Simulation summary

r2SCAN predicts that SrMg4 (I4/mmm) has an enthalpy of formation of 0.04 eV per atom.

r2SCAN gives NaPd2Sb (Fm-3m) a net spin moment of 0.00 μ_B/atom.

PBE predicts that O3-sodium titanium disulfide has a net spin moment of 0.18 μ_B/atom.

PBEsol, quasi-harmonic to first order gives sodium lanthanum disulfide (Fd-3m) an orientationally averaged linear TEC α at T = 300 K (GGA-PBEsol) of 18.4 10⁻⁶/K, a Grüneisen γ (PBEsol, 300 K) of 1.45 and an αV BT (300 K, PBEsol) of 2.25 MPa/K.

r2SCAN gives NaAgNb2O6 (R3) a lowest eigenvalue of the piezoelectric strain tensor d_3jk (field along polar axis 3) of 1.3 pC/N, a k²_max (thickness-shear mode) of 69.5 %, a maximum effective transverse piezoelectric coefficient e31,f of 9.21 C m⁻² and a largest ratio of the squared effective piezoelectric coefficient e31,f to the absolute permittivity of 79.4 GPa.

r2SCAN+rVV10 predicts that RbRh2Sb2 (I4/mmm) has an enthalpy of formation of -0.54 eV per atom.

r2SCAN gives DyOs3B2 (P6/mmm) a crystal density of 15.74 g/cc, a formation energy with respect to competing phases of 71 meV atom⁻¹ and a D(EF) of 0.46 per eV per atom.

r2SCAN predicts that LaYON (R3m) has an electrical resistivity of a square nanowire 8 nm wide at 300 K (r2SCAN) of 47.4 micro-ohm cm.